Calculated properties

crystal & space group & method & calculated Eg [eV] \\
\hline
potassium tetracyanopalladate(II) & P21/c, no. 14 & HSE06 & 5.54 \\